First-principles data

Ba2YNbO6 (BYNO) in I4/m by DFT (r2SCAN) → hydrostatic pressure coefficient of the energy gap 19.5 meV/GPa, calculated V(dE_g/dV) -2.80 eV, calculated slope of the minimum direct gap vs. ln(V/V_0) -3.04 eV, B 143 GPa
LiBaBS3 in P2_1/c by DFT (r2SCAN) → hydrostatic pressure coefficient of the energy gap -51.4 meV/GPa, calculated V(dE_g/dV) 1.90 eV, calculated slope of the minimum direct gap vs. ln(V/V_0) 1.90 eV, B 36.9 GPa
strontium tin sulfide (Sr2SnS5) in P2_12_12 by DFT (r2SCAN) → hydrostatic pressure coefficient of the energy gap 28.1 meV/GPa, calculated V(dE_g/dV) -1.32 eV, calculated slope of the minimum direct gap vs. ln(V/V_0) -1.35 eV, B 46.8 GPa
Nb8O3(PO4)(P2O7)7 in P1 by DFT (r2SCAN) → hydrostatic pressure coefficient of the energy gap -51.8 meV/GPa, calculated V(dE_g/dV) 2.41 eV, B 46.5 GPa
KPN2 in I-42d by DFT (r2SCAN) → hydrostatic pressure coefficient of the energy gap 10.7 meV/GPa, calculated V(dE_g/dV) -1.64 eV, calculated slope of the minimum direct gap vs. ln(V/V_0) -1.64 eV, B 153 GPa
strontium copper sulfide (SrCu2S2) in I4/mmm by DFT (r2SCAN) → hydrostatic pressure coefficient of the energy gap -22.7 meV/GPa, calculated V(dE_g/dV) 1.75 eV, calculated slope of the minimum direct gap vs. ln(V/V_0) 1.41 eV, B 77.0 GPa
FeAsO4 (ferric arsenate) in Imma by r2SCAN+U → hydrostatic pressure coefficient of the energy gap 2.1 meV/GPa, calculated V(dE_g/dV) -0.19 eV, calculated slope of the minimum direct gap vs. ln(V/V_0) -0.17 eV, volume scaling exponent of the magnetic moment 0.07, B 93.7 GPa
SrMnSbF in P4/nmm by DFT (r2SCAN) → hydrostatic pressure coefficient of the energy gap -19.4 meV/GPa, calculated V(dE_g/dV) 0.95 eV, calculated slope of the minimum direct gap vs. ln(V/V_0) 1.02 eV, volume scaling exponent of the magnetic moment 0.25, B 49.3 GPa